Relaxed structures from a DFT study of interstitial Be at the Ga core of the 90° Shockley partial in GaSb (F-43m)

They can include metastable forms and reference structures, such as a clean host or a free molecule. Learned potentials proposed many of the starting structures, and made any amorphous part.

The defect in the dipole's cell (BeGa288Sb288, charge -2), relaxed in r2SCAN:
577
Lattice="21.2393 -21.3152 0.0118 23.7565 21.3152 -0.032 0 0 17.3492" pbc="T T T"
Ga 19.47 -13.752 0.008
Sb 11.87 -11.11 0.016
Sb 19.437 -11.089 0.014
Sb 26.916 -11.071 0.003
Ga 14.401 -10.226 0.01
Ga 21.946 -10.206 0.012
Ga 29.403 -10.187 0.006
Sb 14.455 -7.556 0.003
Sb 21.98 -7.548 0.023
Sb 29.423 -7.549 0.018
Ga 16.984 -6.652 0.023
Ga 24.487 -6.652 0.019
Ga 31.915 -6.69 0.031
Ga 9.297 -6.62 0.006
Sb 31.946 -4.05 0.021
Sb 17.116 -3.989 0.028
Sb 24.603 -3.997 0.027
Ga 19.669 -3.115 0.033
Ga 27.109 -3.093 0.012
Sb 27.44 -0.45 0.001
Ga 22.559 0.456 0.027
Sb 30.418 3.043 -0.004
Sb 22.863 3.106 0.029
Sb 38.333 3.053 -0.007
Ga 33.028 3.859 0.027
Ga 25.388 4.007 0.019
Ga 18.009 4.06 0.04
Sb 33.08 6.57 0.006
Sb 10.646 6.747 -0.011
Sb 18.075 6.692 0.031
Sb 25.502 6.667 0.014
Ga 28.023 7.55 0.011
Ga 35.606 7.504 -0.016
Ga 13.131 7.59 0.012
Ga 20.557 7.574 0.018
Sb 13.122 10.212 0.005
Sb 20.577 10.22 0.01
Sb 28.059 10.215 0
Ga 15.611 11.064 0.033
Ga 23.065 11.116 -0.001
Ga 30.577 11.098 0.002
Sb 23.028 13.771 -0.013
Sb 30.551 13.77 -0.016
Ga 18.053 14.588 -0.012
Ga 25.52 14.667 -0.02
Ga 20.401 18.184 -0.024
Ga 34.447 -3.283 0.139
Sb 20.061 -0.472 0.056
Sb 15.53 3.251 0.053
Sb 15.583 13.695 0.053
Ga 14.942 0.689 0.364
Sb 34.912 -0.697 0.573
Ga 12.703 0.662 1.502
Sb 37.555 -0.639 1.889
Sb 13.247 -3.89 2.045
Sb 28.172 -14.594 2.149
Ga 13.178 -6.573 2.12
Ga 37.992 -3.243 2.147
Sb 31.006 -0.474 2.113
Ga 42.551 0.475 2.111
Sb 4.574 3.111 2.147
Sb 11.881 3.161 2.107
Ga 36.909 3.84 2.15
Ga 7 4.089 2.102
Sb 36.868 6.555 2.148
Ga 9.402 7.617 2.139
Sb 21.658 17.293 2.139
Ga 24.125 18.204 2.127
Sb 23.822 20.866 2.086
Sb 18.377 -18.192 2.163
Ga 20.866 -17.295 2.162
Sb 20.744 -14.64 2.169
Ga 15.643 -13.815 2.181
Ga 23.237 -13.754 2.165
Sb 15.647 -11.128 2.186
Sb 23.195 -11.098 2.177
Sb 30.618 -11.076 2.173
Ga 33.121 -10.269 2.185
Ga 10.616 -10.167 2.187
Ga 18.168 -10.217 2.189
Ga 25.686 -10.199 2.179
Sb 33.11 -7.649 2.181
Sb 10.631 -7.467 2.172
Sb 18.212 -7.545 2.206
Sb 25.711 -7.548 2.187
Ga 20.74 -6.665 2.2
Ga 28.206 -6.661 2.187
Sb 5.447 -3.966 2.177
Sb 20.869 -4.004 2.217
Sb 28.297 -4.009 2.183
Ga 23.393 -3.097 2.198
Ga 30.795 -3.135 2.195
Ga 7.954 -3.021 2.194
Ga 15.869 -3.043 2.173
Sb 23.71 -0.446 2.216
Ga 18.92 0.442 2.233
Ga 5.014 0.461 2.182
Ga 26.237 0.464 2.167
Sb 34.26 2.98 2.25
Sb 19.158 3.097 2.207
Sb 26.624 3.108 2.189
Ga 21.651 4.001 2.201
Ga 29.198 3.969 2.177
Ga 14.29 4.159 2.18
Sb 29.285 6.645 2.177
Sb 21.764 6.658 2.188
Sb 14.353 6.769 2.201
Ga 31.834 7.495 2.187
Ga 16.85 7.566 2.196
Ga 24.263 7.562 2.182
Sb 16.856 10.196 2.194
Sb 24.302 10.222 2.172
Sb 31.862 10.195 2.168
Ga 19.332 11.095 2.18
Ga 26.806 11.118 2.166
Sb 19.292 13.739 2.169
Sb 26.782 13.781 2.156
Ga 21.766 14.642 2.157
Ga 29.288 14.685 2.155
Ga 35.589 -6.811 2.265
Sb 35.558 -4.187 2.329
Sb 7.573 -0.36 2.264
Sb 16.426 -0.423 2.261
Ga 33.484 0.408 2.505
Sb 12.784 -0.419 3.936
Sb 41.236 -0.463 4.202
Ga 38.659 0.438 4.163
Sb 22.106 -18.2 4.336
Ga 24.58 -17.296 4.33
Sb 16.958 -14.655 4.346
Sb 24.466 -14.648 4.339
Ga 19.469 -13.764 4.339
Ga 26.943 -13.754 4.339
Sb 11.875 -11.113 4.349
Sb 26.898 -11.112 4.349
Ga 14.389 -10.173 4.341
Sb 14.412 -7.481 4.327
Ga 9.385 -6.489 4.343
Sb 31.867 -4.228 4.338
Sb 39.204 -4.06 4.342
Sb 9.411 -3.773 4.334
Ga 4.097 -3.114 4.328
Ga 12.094 -2.997 4.254
Sb 3.7 -0.459 4.281
Ga 29.878 0.427 4.297
Ga 1.204 0.46 4.3
Sb 15.442 3.111 4.324
Sb 38.305 3.084 4.302
Sb 8.176 3.276 4.294
Ga 40.825 3.997 4.297
Ga 10.652 4.14 4.276
Sb 25.509 6.674 4.349
Sb 10.646 6.76 4.289
Ga 35.619 7.499 4.328
Ga 28.034 7.567 4.338
Sb 20.555 10.186 4.346
Sb 28.083 10.24 4.331
Ga 23.042 11.091 4.341
Ga 30.608 11.147 4.325
Sb 23.004 13.747 4.329
Sb 30.617 13.838 4.315
Ga 18.048 14.608 4.342
Ga 25.492 14.641 4.32
Sb 25.373 17.296 4.304
Ga 20.401 18.2 4.297
Sb 19.439 -11.102 4.352
Ga 21.948 -10.217 4.35
Ga 29.383 -10.25 4.356
Sb 21.986 -7.558 4.362
Sb 29.376 -7.619 4.356
Ga 31.875 -6.841 4.351
Ga 24.489 -6.657 4.357
Ga 16.956 -6.618 4.371
Sb 24.607 -4.002 4.362
Sb 17.054 -3.946 4.388
Ga 19.626 -3.092 4.381
Ga 27.112 -3.105 4.353
Sb 27.378 -0.451 4.356
Ga 15.236 0.443 4.443
Ga 22.522 0.454 4.408
Sb 22.86 3.105 4.373
Sb 30.424 3.056 4.372
Ga 33.049 3.882 4.432
Ga 17.931 3.98 4.368
Ga 25.387 4.01 4.356
Sb 18.038 6.631 4.36
Sb 33.083 6.583 4.386
Ga 20.524 7.533 4.356
Ga 13.123 7.609 4.365
Sb 13.115 10.228 4.362
Ga 15.62 11.03 4.372
Sb 15.604 13.652 4.392
Ga 34.288 -3.303 4.493
Sb 19.986 -0.446 4.463
Ga 8.741 0.697 4.452
Sb 33.789 -0.705 4.956
Ga 10.997 0.667 5.453
Sb 31.19 -0.663 6.309
Sb 37.696 -0.492 6.411
Sb 7.304 -0.408 6.395
Ga 42.422 0.446 6.415
Sb 11.778 3.092 6.396
Sb 23.724 20.857 6.413
Sb 18.336 -18.209 6.507
Ga 20.831 -17.307 6.504
Sb 20.723 -14.65 6.515
Sb 28.174 -14.603 6.522
Ga 23.219 -13.763 6.513
Ga 15.692 -13.74 6.518
Sb 15.663 -11.063 6.517
Sb 23.182 -11.108 6.523
Sb 30.627 -11.116 6.523
Ga 33.113 -10.254 6.546
Ga 10.618 -10.168 6.516
Ga 18.188 -10.195 6.521
Ga 25.672 -10.212 6.518
Sb 25.695 -7.564 6.528
Sb 33.103 -7.63 6.545
Sb 10.629 -7.47 6.512
Sb 18.224 -7.531 6.529
Ga 20.75 -6.657 6.531
Ga 28.192 -6.705 6.53
Ga 13.169 -6.565 6.514
Sb 28.255 -4.061 6.529
Sb 5.418 -4.001 6.483
Sb 20.878 -3.999 6.538
Sb 13.228 -3.878 6.508
Ga 30.747 -3.262 6.495
Ga 37.95 -3.158 6.493
Ga 23.407 -3.099 6.536
Ga 7.906 -3.026 6.462
Ga 4.827 0.461 6.458
Ga 26.252 0.474 6.542
Sb 4.57 3.122 6.486
Sb 26.614 3.119 6.53
Ga 14.255 3.99 6.492
Ga 21.627 3.985 6.539
Ga 29.17 4 6.513
Ga 37.029 3.977 6.515
Ga 7.014 4.08 6.505
Sb 14.311 6.643 6.514
Sb 21.749 6.646 6.527
Sb 29.276 6.667 6.512
Sb 36.943 6.652 6.495
Ga 16.805 7.499 6.526
Ga 24.254 7.545 6.518
Ga 31.814 7.545 6.522
Ga 9.425 7.56 6.494
Sb 16.838 10.137 6.531
Sb 24.293 10.205 6.509
Sb 31.854 10.226 6.502
Ga 19.312 11.059 6.512
Ga 26.8 11.096 6.5
Sb 19.283 13.707 6.502
Sb 26.767 13.758 6.487
Ga 21.747 14.638 6.493
Ga 29.272 14.654 6.476
Sb 21.636 17.295 6.478
Ga 24.104 18.2 6.469
Ga 35.595 -6.813 6.562
Sb 35.562 -4.188 6.6
Ga 15.826 -3.023 6.581
Sb 23.743 -0.45 6.559
Ga 18.714 0.442 6.633
Sb 19.114 3.086 6.551
Sb 34.509 3.052 6.59
Sb 16.129 -0.371 6.768
Ga 35.242 0.469 6.795
Sb 10.92 -0.464 7.856
Ga 11.669 -2.985 8.517
Sb 3.672 -0.47 8.624
Sb 27.555 -0.452 8.636
Sb 41.338 -0.469 8.641
Ga 1.162 0.446 8.63
Ga 8.508 0.416 8.563
Ga 30.146 0.444 8.617
Ga 38.814 0.383 8.642
Sb 8.23 3.095 8.635
Ga 10.673 4.003 8.631
Sb 25.386 17.301 8.638
Sb 22.098 -18.206 8.668
Ga 24.572 -17.301 8.666
Sb 16.958 -14.646 8.689
Sb 24.473 -14.646 8.678
Ga 19.467 -13.753 8.69
Ga 26.942 -13.714 8.679
Sb 11.878 -11.091 8.692
Sb 19.436 -11.088 8.696
Sb 26.911 -11.075 8.689
Ga 14.393 -10.165 8.694
Ga 21.946 -10.204 8.695
Ga 29.407 -10.22 8.69
Sb 29.421 -7.576 8.699
Sb 14.428 -7.475 8.689
Sb 21.983 -7.544 8.705
Ga 31.909 -6.711 8.71
Ga 9.29 -6.626 8.676
Ga 16.977 -6.636 8.703
Ga 24.493 -6.65 8.702
Sb 31.95 -4.071 8.698
Sb 39.19 -4.08 8.651
Sb 9.185 -3.963 8.655
Sb 17.1 -3.975 8.716
Sb 24.618 -3.991 8.708
Ga 4.122 -3.118 8.66
Ga 19.657 -3.104 8.715
Ga 27.133 -3.093 8.703
Sb 20.023 -0.459 8.742
Ga 22.545 0.451 8.723
Sb 38.324 3.04 8.673
Sb 22.853 3.101 8.708
Sb 30.474 3.093 8.651
Sb 15.446 3.196 8.715
Ga 33.075 3.922 8.708
Ga 17.944 4.022 8.715
Ga 25.382 4.003 8.702
Ga 40.815 4.002 8.661
Sb 10.645 6.65 8.655
Sb 33.093 6.615 8.675
Sb 18.038 6.66 8.705
Sb 25.498 6.662 8.691
Ga 13.114 7.541 8.685
Ga 28.023 7.541 8.688
Ga 35.627 7.523 8.666
Ga 20.526 7.55 8.693
Sb 13.11 10.173 8.69
Sb 20.556 10.2 8.686
Sb 28.056 10.206 8.675
Ga 15.607 11.009 8.695
Ga 23.044 11.099 8.675
Ga 30.574 11.093 8.676
Sb 15.591 13.635 8.705
Sb 23.005 13.754 8.662
Sb 30.543 13.761 8.655
Ga 18.04 14.591 8.662
Ga 25.496 14.646 8.655
Ga 20.39 18.187 8.652
Ga 34.449 -3.285 8.802
Ga 14.898 0.622 8.984
Sb 34.901 -0.692 9.141
Ga 12.538 0.338 9.709
Sb 13.175 -3.717 10.736
Sb 37.496 -0.641 10.713
Sb 18.369 -18.202 10.848
Ga 20.855 -17.298 10.845
Sb 28.177 -14.623 10.828
Ga 23.235 -13.752 10.849
Sb 10.633 -7.448 10.844
Ga 13.147 -6.448 10.81
Sb 5.425 -3.995 10.846
Ga 37.969 -3.248 10.836
Sb 7.401 -0.434 10.776
Ga 4.889 0.444 10.773
Ga 26.347 0.451 10.849
Ga 42.529 0.462 10.803
Sb 4.579 3.106 10.813
Sb 11.841 3.094 10.832
Ga 36.917 3.839 10.835
Ga 7.025 4.055 10.787
Sb 29.298 6.637 10.847
Sb 36.875 6.558 10.83
Ga 9.423 7.548 10.822
Sb 24.293 10.213 10.846
Sb 31.866 10.207 10.843
Ga 26.798 11.105 10.84
Sb 19.277 13.733 10.843
Sb 26.768 13.765 10.828
Ga 21.752 14.635 10.833
Ga 29.273 14.661 10.828
Sb 21.645 17.287 10.817
Ga 24.112 18.195 10.807
Sb 23.793 20.857 10.798
Sb 20.743 -14.642 10.851
Ga 15.641 -13.798 10.857
Sb 15.644 -11.104 10.857
Sb 23.198 -11.096 10.858
Sb 30.624 -11.128 10.852
Ga 33.107 -10.273 10.864
Ga 10.623 -10.154 10.864
Ga 18.167 -10.203 10.867
Ga 25.688 -10.193 10.862
Sb 33.096 -7.648 10.871
Sb 18.209 -7.529 10.885
Sb 25.722 -7.542 10.868
Ga 35.596 -6.876 10.897
Ga 20.74 -6.654 10.877
Ga 28.218 -6.655 10.864
Sb 20.875 -3.992 10.892
Sb 28.324 -4.001 10.87
Ga 7.928 -3.058 10.859
Ga 23.408 -3.089 10.879
Ga 30.829 -3.135 10.881
Ga 15.834 -3.025 10.857
Sb 31.091 -0.48 10.886
Sb 16.346 -0.407 10.942
Sb 23.776 -0.443 10.879
Ga 18.858 0.448 10.919
Sb 34.268 3.008 10.908
Sb 19.128 3.1 10.884
Sb 26.646 3.105 10.856
Ga 21.631 3.997 10.873
Ga 29.221 3.956 10.864
Ga 14.272 4.085 10.888
Sb 14.324 6.711 10.878
Sb 21.752 6.653 10.861
Ga 16.822 7.537 10.877
Ga 31.843 7.507 10.869
Ga 24.254 7.555 10.856
Sb 16.84 10.172 10.875
Ga 19.314 11.084 10.853
Sb 35.571 -4.276 10.95
Ga 33.55 0.427 11.078
Ga 11.137 0.437 11.693
Ga 8.853 0.634 12.711
Sb 41.3 -0.457 12.938
Ga 38.733 0.402 12.888
Sb 22.121 -18.201 13.009
Ga 24.597 -17.301 13.002
Sb 16.959 -14.659 13.016
Sb 24.482 -14.648 13.014
Ga 19.467 -13.762 13.017
Ga 26.96 -13.75 13.013
Sb 11.876 -11.107 13.026
Sb 19.442 -11.099 13.025
Sb 26.918 -11.1 13.024
Ga 21.95 -10.21 13.026
Ga 29.402 -10.218 13.017
Ga 14.381 -10.143 13.007
Sb 21.994 -7.551 13.034
Sb 29.414 -7.578 13.03
Sb 14.395 -7.44 12.996
Ga 31.901 -6.722 13.035
Ga 16.946 -6.598 13.048
Ga 24.498 -6.644 13.034
Ga 9.386 -6.488 13.014
Sb 39.203 -4.054 13.026
Sb 24.632 -3.991 13.038
Sb 9.416 -3.773 13.008
Ga 4.112 -3.113 13.006
Ga 19.617 -3.083 13.05
Ga 27.143 -3.089 13.047
Sb 34.921 -0.697 12.99
Sb 3.764 -0.453 12.979
Ga 1.251 0.46 12.988
Sb 22.865 3.105 13.033
Sb 38.299 3.054 12.992
Sb 8.226 3.208 12.967
Ga 25.397 4.002 13.024
Ga 40.805 3.991 12.976
Ga 10.685 4.097 13.009
Sb 18.039 6.646 13.045
Sb 10.656 6.728 13.01
Sb 25.513 6.669 13.016
Ga 20.526 7.541 13.029
Ga 35.621 7.502 13.007
Ga 13.125 7.606 13.042
Ga 28.04 7.56 13.009
Sb 13.116 10.228 13.033
Sb 20.556 10.192 13.018
Sb 28.085 10.236 13.002
Ga 23.043 11.097 13.015
Ga 30.61 11.146 13.005
Sb 23.006 13.752 13.003
Sb 30.619 13.838 12.989
Ga 18.045 14.616 13.018
Ga 25.496 14.645 12.995
Sb 25.383 17.301 12.979
Ga 20.405 18.205 12.981
Sb 31.921 -4.092 13.067
Sb 17.038 -3.924 13.068
Ga 34.389 -3.255 13.085
Ga 12.094 -2.946 13.063
Sb 19.983 -0.438 13.122
Sb 27.493 -0.448 13.052
Ga 15.242 0.483 13.146
Ga 22.532 0.453 13.053
Sb 30.439 3.048 13.058
Sb 15.446 3.138 13.052
Ga 33.043 3.881 13.104
Ga 17.937 3.998 13.058
Sb 33.089 6.584 13.061
Ga 15.619 11.04 13.051
Sb 15.598 13.663 13.068
Ga 30.046 0.387 13.171
Sb 12.793 -0.397 13.517
Sb 7.646 -0.346 14.986
Ga 7.957 -3.012 15.139
Sb 37.682 -0.479 15.131
Ga 5.072 0.463 15.084
Ga 42.521 0.458 15.108
Ga 24.124 18.207 15.149
Sb 23.816 20.869 15.123
Sb 18.35 -18.204 15.178
Ga 20.844 -17.304 15.175
Sb 20.734 -14.646 15.186
Sb 28.197 -14.618 15.185
Ga 15.676 -13.758 15.179
Ga 23.23 -13.758 15.183
Sb 15.658 -11.08 15.17
Sb 23.195 -11.1 15.194
Sb 30.63 -11.078 15.191
Ga 10.614 -10.17 15.193
Ga 18.181 -10.201 15.19
Ga 25.684 -10.191 15.186
Ga 33.118 -10.224 15.209
Sb 33.11 -7.598 15.211
Sb 10.627 -7.473 15.189
Sb 18.222 -7.535 15.192
Sb 25.72 -7.541 15.2
Ga 35.598 -6.769 15.241
Ga 20.748 -6.658 15.198
Ga 28.217 -6.651 15.197
Ga 13.175 -6.594 15.225
Sb 5.454 -3.968 15.163
Sb 20.878 -4.001 15.199
Sb 28.326 -4.006 15.213
Ga 23.406 -3.098 15.2
Ga 37.972 -3.13 15.182
Ga 30.791 -3.029 15.211
Sb 31.486 -0.493 15.208
Sb 23.743 -0.45 15.207
Ga 26.253 0.464 15.189
Sb 4.603 3.108 15.152
Sb 11.848 3.12 15.185
Sb 19.143 3.093 15.224
Sb 26.619 3.113 15.199
Ga 36.987 3.935 15.184
Ga 21.648 3.994 15.204
Ga 29.177 4 15.196
Ga 7.045 4.053 15.174
Ga 14.292 4.065 15.225
Sb 36.926 6.621 15.173
Sb 14.338 6.698 15.199
Sb 21.763 6.656 15.197
Sb 29.275 6.666 15.188
Ga 16.828 7.542 15.214
Ga 31.815 7.532 15.202
Ga 9.424 7.605 15.169
Ga 24.267 7.553 15.187
Sb 16.846 10.178 15.218
Sb 24.305 10.216 15.179
Sb 31.854 10.217 15.181
Ga 19.326 11.074 15.187
Ga 26.811 11.11 15.171
Sb 19.293 13.717 15.173
Sb 26.786 13.776 15.159
Ga 21.759 14.647 15.171
Ga 29.294 14.68 15.152
Sb 21.654 17.301 15.154
Sb 35.573 -4.146 15.262
Sb 13.24 -3.923 15.251
Ga 15.82 -2.996 15.274
Ga 18.745 0.447 15.322
Sb 34.461 2.994 15.258
Ga 35.055 0.358 15.401
Be 11.916 0.719 15.37
Sb 16.165 -0.336 15.476
Sb 11.031 -0.438 17.216
Ga 29.99 0.386 17.176
Ga 38.916 0.43 17.242
Sb 22.117 -18.205 17.337
Ga 24.59 -17.308 17.331
Sb 24.485 -14.65 17.345
Ga 26.949 -13.712 17.335
Sb 39.206 -4.092 17.321
Sb 9.213 -3.955 17.343
Ga 4.16 -3.087 17.34
Ga 11.723 -3.022 17.301
Sb 41.396 -0.467 17.302
Sb 3.874 -0.423 17.299
Ga 1.311 0.459 17.309
Ga 8.559 0.488 17.331
Sb 8.28 3.158 17.332
Ga 40.824 4.014 17.325
Ga 10.713 4.128 17.317
Sb 25.42 17.325 17.314
Sb 16.96 -14.64 17.354
